First-principles data

* MoCuAl4 [I4/mmm]: DFT-r2SCAN lattice constant a 6.173 Å, lattice constant c 5.512 Å
* Zn$_{3}$S$_{2}$Te [P6$_{3}$mc]: DFT-HSE06 lattice constant a 4.006 Å, lattice constant c 19.69 Å, density 4.705 g/cm³, mean distance to the nearest neighbour 2.392 Å, shortest distance between two atoms 2.330 Å
* CaY$_{2}$Au$_{2}$CuIn$_{3}$ [Cm], Li substituting for Au (LiAu), 1 in 6: DFT-r2SCAN lattice constant a 7.774 Å, lattice constant b 13.38 Å, lattice constant c 3.870 Å, mean distance from the doped site to its 9 nearest neighbours 3.043 Å, change in volume per atom 0.444 %
* W$_{2}$Si [P$\bar{3}$1m]: DFT-r2SCAN lattice constant a 5.840 Å, lattice constant c 5.392 Å, density 12.38 g/cm³, mean distance to the nearest neighbour 2.437 Å, mean distance from W to its 4 nearest neighbours 2.460 Å
* Ru$_{7}$Ge$_{2}$Si$_{5}$ [P4/mmm]: DFT-r2SCAN lattice constant a 2.938 Å, lattice constant c 20.65 Å
* Ti$_{3}$VFe$_{4}$ [P4/mmm]: DFT-PBEsol lattice constant a 2.897 Å, lattice constant c 11.57 Å, density 7.147 g/cm³, mean distance to the nearest neighbour 2.495 Å, shortest distance between two atoms 2.466 Å
* stannite Ag$_{2}$ZnSnS$_{4}$, Cr substituting for Sn (CrSn), 1 in 4: DFT-r2SCAN lattice constant a 5.451 Å, lattice constant c 12.05 Å, mean distance from the doped site to its 4 nearest neighbours 2.225 Å, change in volume per atom -2.232 %
* NbWPd$_{2}$Si$_{2}$ [P2$_{1}$/m]: DFT-r2SCAN lattice constant a 6.451 Å, lattice constant b 3.677 Å, lattice constant c 7.455 Å, density 10.25 g/cm³, mean distance to the nearest neighbour 2.469 Å, β of the conventional cell 90.88 °
* K$_{3}$ZrNb$_{2}$O$_{9}$ [P$\bar{3}$m1]: DFT-r2SCAN lattice constant a 5.740 Å, lattice constant c 7.034 Å
* SrPt$_{3}$Si$_{2}$ [P6/mmm], Sb substituting for Si (SbSi), 8.33% Sb: DFT-r2SCAN lattice constant a 5.764 Å, lattice constant c 3.770 Å, mean distance from the doped site to its 6 nearest neighbours 2.717 Å, change in volume per atom 3.153 %
* GeCu$_{2}$O$_{4}$ [C2/c]: DFT-HSE06 lattice constant a 7.863 Å, lattice constant b 7.864 Å, lattice constant c 9.919 Å
* L12 Pt$_{3}$Ag [Pm$\bar{3}$m], Sr substituting for Ag (SrAg), 1 in 8: DFT-r2SCAN lattice constant a 3.997 Å, mean distance from the doped site to its 12 nearest neighbours 2.896 Å, change in volume per atom 2.129 %
* SrCa2Cu9 [C2/m]: DFT-r2SCAN lattice constant a 9.077 Å, lattice constant b 5.232 Å, lattice constant c 8.793 Å, density 6.267 g/cm³, mean distance to the nearest neighbour 2.635 Å, β of the conventional cell 110.2 °
* L12 Ni3Ge [Pm-3m], Co substituting for Ge, 1 in 8: DFT-r2SCAN lattice constant a 3.529 Å, mean distance from the doped site to its 12 nearest neighbours 2.478 Å, change in volume per atom -0.317 %
* In$_{4}$PAsSb$_{2}$ [I$\bar{4}$2m], Sn substituting for In (SnIn), 1 in 16: DFT-r2SCAN lattice constant a 6.347 Å, lattice constant c 12.43 Å, mean distance from the doped site to its 4 nearest neighbours 2.743 Å, change in volume per atom 0.557 %
* 3R delafossite YCuO$_{2}$, Sc substituting for Cu (ScCu), 1 in 7: DFT-HSE06 lattice constant a 3.528 Å, lattice constant c 17.27 Å, mean distance from the doped site to its 2 nearest neighbours 1.942 Å, change in volume per atom 1.167 %
* CV$_{2}$ [P$\bar{3}$m1], P substituting for C ($\mathrm{P_{C}}$), 1 in 9: DFT-r2SCAN lattice constant a 2.919 Å, lattice constant c 4.522 Å, mean distance from the doped site to its 6 nearest neighbours 2.185 Å, change in volume per atom 3.454 %
* RhPt$_{6}$Au [P4/mmm], Zn substituting for Au (ZnAu), 1 in 4: DFT-r2SCAN lattice constant a 3.946 Å, lattice constant c 7.847 Å, mean distance from the doped site to its 12 nearest neighbours 2.766 Å, change in volume per atom -0.806 %
* SrMoF$_{6}$ [R$\bar{3}$], Sb substituting for Mo (SbMo), 1 in 4: DFT-r2SCAN lattice constant a 6.151 Å, lattice constant c 15.11 Å, mean distance from the doped site to its 6 nearest neighbours 2.032 Å, change in volume per atom -0.825 %
* Ga$_{8}$P$_{2}$As$_{5}$Sb [Pm], Si substituting for Ga (SiGa) (site 5 of 8), 1 in 16: DFT-r2SCAN lattice constant a 6.898 Å, lattice constant b 4.040 Å, lattice constant c 13.10 Å, mean distance from the doped site to its 4 nearest neighbours 2.406 Å, change in volume per atom 0.007 %
* V$_{2}$O$_{3}$F$_{3}$ [P1], Mo substituting for vanadium ($\mathrm{Mo_{V}}$) (site 1 of 4), 1 in 12: DFT-r2SCAN lattice constant a 5.134 Å, lattice constant b 5.279 Å, lattice constant c 8.918 Å, change in volume per atom -0.389 %
* MgLa$_{2}$YO [P4/mmm], F substituting for O (FO), 1 in 6: DFT-r2SCAN lattice constant a 5.214 Å, lattice constant c 4.730 Å, mean distance from the doped site to its 6 nearest neighbours 2.607 Å, change in volume per atom 0.714 %
* Al$_{2}$TaNbO$_{8}$ [Cm], P substituting for O (PO) (site 6 of 8), 4.17% P: DFT-r2SCAN lattice constant a 12.15 Å, lattice constant b 3.766 Å, lattice constant c 6.582 Å, mean distance from the doped site to its 2 nearest neighbours 2.341 Å, change in volume per atom 1.936 %
* NbIr [P4/mmm], Cd substituting for Nb, 1 in 16: DFT-r2SCAN lattice constant a 2.868 Å, lattice constant c 3.858 Å, mean distance from the doped site to its 12 nearest neighbours 2.847 Å, change in volume per atom 0.204 %
* Ti2NbIn [Cmcm]: DFT-r2SCAN lattice constant a 6.249 Å, lattice constant b 9.725 Å, lattice constant c 4.764 Å, density 6.962 g/cm³, mean distance to the nearest neighbour 2.767 Å, shortest distance between two atoms 2.743 Å
* Sc2Se3 [C2/m], I substituting for Se (site 1 of 2), 1 in 18: DFT-r2SCAN lattice constant a 6.726 Å, lattice constant b 11.55 Å, lattice constant c 6.742 Å, mean distance from the doped site to its 4 nearest neighbours 2.980 Å, change in volume per atom 1.161 %
* Si$_{8}$CGe$_{7}$ [Pmm2], Sb substituting for Si (SbSi) (site 4 of 6), 1 in 16: DFT-r2SCAN lattice constant a 3.876 Å, lattice constant b 7.688 Å, lattice constant c 10.78 Å, mean distance from the doped site to its 4 nearest neighbours 2.560 Å, change in volume per atom 1.820 %
* Ta$_{8}$Al [C2/m]: DFT-PBEsol (remark: doubtful: the k-mesh, or the interpolation on it, may be too coarse) lattice constant a 10.41 Å, lattice constant b 9.527 Å
* CdHgZnSe3 [P1], Ga substituting for Hg (site 2 of 2), 1 in 4: DFT-r2SCAN lattice constant a 4.223 Å, lattice constant b 6.895 Å, lattice constant c 11.26 Å, mean distance from the doped site to its 4 nearest neighbours 2.523 Å, change in volume per atom -0.444 %
* LaCuRuGe$_{2}$ [F222]: DFT-r2SCAN lattice constant a 5.906 Å, lattice constant b 5.909 Å, lattice constant c 10.64 Å, density 8.028 g/cm³, mean distance to the nearest neighbour 2.614 Å, mean distance from Cu to its 4 nearest neighbours 2.453 Å
* Sr$_{2}$ZnAsBi [Cmc2$_{1}$]: DFT-PBEsol lattice constant a 4.446 Å, lattice constant b 18.50 Å, lattice constant c 7.305 Å, density 5.799 g/cm³, mean distance to the nearest neighbour 2.779 Å, mean distance from Bi to its 2 nearest neighbours 2.697 Å
* Y$_{8}$CP$_{3}$Se$_{3}$ [R$\bar{3}$m]: DFT-r2SCAN lattice constant a 7.937 Å, lattice constant c 19.86 Å